DFT results

At the M06-2X level, MgHg2Zn5S8 [P3m1, no. 156] shows a calculated min. direct gap of 4.245 eV.